First-principles data

crystal & symmetry & system & theory & result & experimental value \\
\hline
CdZnO$_{2}$ & P3m1 & (0001) plane strained biaxially by -1.5% & PBEsol & unit cell dimension a 3.329 angstrom; c 5.718 angstrom; theoretical density 6.349 g/cm³; ⟨d$_{NN}$⟩ 2.010 angstrom; min. Zn–1NN distance 1.932 angstrom; distance from zinc to the furthest atom in its first coordination sphere 2.018 angstrom & - \\
GaTaC2 & R3m & - & PBE & atomic volume 13.9 Å³ per atom & - \\
PdFePt$_{2}$Ni$_{4}$ & Pmmm & - & LDA & DOS within ~0.2 eV of E$_{F}$ 1.268 states/eV per atom; spin polarisation near the Fermi level -32.58 %; maximum spin magnetic moment on a single atom 2.709 μ_B & - \\
Ge$_{5}$SiN$_{8}$ & R-3m & - & PET-OMat-S (machine-learned potential) & G$_{H}$ 177.8 GPa; Young's modulus E in the Hill approximation 417.8 GPa; elastic stiffness coefficient c$_{11}$ 487.4 GPa; elastic stiffness coefficient c$_{12}$ 104.0 GPa; elastic stiffness coefficient c$_{13}$ 48.94 GPa; elastic stiffness coefficient c$_{33}$ 549.8 GPa & - \\
NbWMo$_{2}$ & P2/m & +2% (001) biaxial strain, out-of-plane dimension fixed & revTPSS & DOS within ~0.2 eV of E$_{F}$ 0.470 states/eV per atom; avg. Fermi velocity v$_{F}$ 7.063 10⁵ m/s; E$_{strain}$ 22.46 meV atom⁻¹; average in-plane normal stress (+ tensile, − compressive) 10.98 GPa & - \\
In$_{6}$PAs$_{5}$ & Cm & - & PBEsol & atomic volume 27.7 Å³ per atom & - \\
Cd$_{2}$ZnTe$_{3}$ & Imm2 & (010) plane strained biaxially by -1% & PW91 & calculated lowest direct bandgap 0.817 eV & - \\
MgMnSnO$_{4}$ & Imma & - & PBE+U & magnetization M 0.00 μB per atom & - \\
pyrite CuS$_{2}$ & - & - & PBEsol & DOS within ~0.4 eV of E$_{F}$ 0.505 states/eV per atom & - \\
Lu$_{6}$AuHg & Pm-3 & - & AM05 & DOS within ~0.2 eV of E$_{F}$ 1.247 states/eV per atom & - \\
cubic CuCr$_{2}$O$_{4}$ & - & (111) plane strained biaxially by -0.75% & PBE & unit cell dimension a 8.350 angstrom; theoretical density 5.284 g/cm³; ⟨d$_{NN}$⟩ 1.982 angstrom; min. Cu–1NN distance 2.006 angstrom; distance from copper to the furthest atom in its first coordination sphere 2.008 angstrom; relative change in the (111) interplanar spacing 0.727 % & unstrained CuCr2O4 (spinel, Fd-3m): a = 8.35 Å; unstrained CuCr2O4 (phase not stated): density = 5.4 g/cm³ (tetragonal crystals) \\
CoCrO$_{4}$ & Pnma & sheared by +4.5% between the [001] and [100] axes & revTPSS & magnetization M 0.17 μB per atom & - \\